DFT results

Within r2SCAN, a Ga atom (with a share of the trapped electrons; neighbours O at 1.87, 1.87 and 1.98 Å; nearest metal In at 2.60 Å; 1.51 Å from the defect) at an O vacancy holding one H (charge -1; as H on metal; the missing O was bonded to 2 In and 1 Ga; nearest metals Ga at 1.5 Å, In at 1.8 Å, In at 2.3 Å, Zn at 3.1 Å and Zn at 3.2 Å) in InGaZnO4 quenched into the amorphous state at 3 K ps⁻¹ (remark: such values missed their lab check; a learned potential made the glass; it may ionize in a larger cell; metals trap two of the electrons, and in HSE06 such forms are almost never as stable as charge +1; the sign means little, as η is near 1) is found to have a C_Q(⁷¹Ga) of -21.2 MHz and an asymmetry parameter η of the electric field gradient tensor of 0.93.

A Ga atom (bonded to 4 O at 1.84 to 1.88 Å) (the higher in coupling of 2 such) in a-InGaO (In:Ga = 1:5) (pristine, quenched model 1) was studied in HSE06 on r2SCAN geometries (remark: such values missed their lab check; a learned potential made the glass), where its C_Q(⁷¹Ga) equals 27.4 MHz.

Within HSE06 on r2SCAN geometries, a Ga atom (bonded to 4 O at 1.81 to 1.93 Å) (the lower in coupling of 2 such) in amorphous Ga2O3 (defect-free, quenched sample 2) (remark: such values missed their lab check; a learned potential made the glass; the sign means little, as η is near 1) is found to have a C_Q(⁷¹Ga) of -20.6 MHz.

A Ga atom (bonded to 4 O at 1.84 to 1.90 Å) in amorphous In-Ga-Zn oxide (In:Ga:Zn = 1:3:2) (defect-free, quenched sample 1) was studied in r2SCAN with semicore states (remark: such values missed their lab check; a learned potential made the glass), where its C_Q(⁷¹Ga) equals 13.1 MHz.